DFT results

Cs2PaU3O12 (R-3m, rhombohedral) was studied in DFT (r2SCAN), where its field gradient Vzz (Cs) equals -0.25 ×10²¹ V/m², its field gradient's asymmetry (Cs) equals 0.00, its quadrupole coupling size (Cs) equals 0.021 MHz and its highest NQR line (Cs) equals 0.004 MHz. Zr2RuAl3 (P6_3/mmc, hexagonal) was studied in DFT (r2SCAN), where its field gradient Vzz (Zr) equals 3.34 ×10²¹ V/m², its field gradient's asymmetry (Zr) equals 0.00, its quadrupole coupling size (Zr) equals 14.2 MHz, its highest NQR line (Zr) equals 4.26 MHz, its field gradient Vzz (Ru) equals 4.19 ×10²¹ V/m² and its field gradient's asymmetry (Ru) equals 0.00. Within r2SCAN+rVV10, C18H20CuN6O8 (P-1, triclinic) is found to have a field gradient Vzz (Cu) of -17.8 ×10²¹ V/m², a field gradient's asymmetry (Cu) of 0.42, a quadrupole coupling size (Cu) of 94.7 MHz and a highest NQR line (Cu) of 48.7 MHz. MgFePt6 (P4/mmm, tetragonal) was studied in DFT (r2SCAN), where its field gradient Vzz (Mg) equals 0.12 ×10²¹ V/m², its field gradient's asymmetry (Mg) equals 0.00, its quadrupole coupling size (Mg) equals 0.557 MHz, its highest NQR line (Mg) equals 0.167 MHz, its field gradient Vzz (Fe) equals 0.54 ×10²¹ V/m² and its field gradient's asymmetry (Fe) equals 0.00.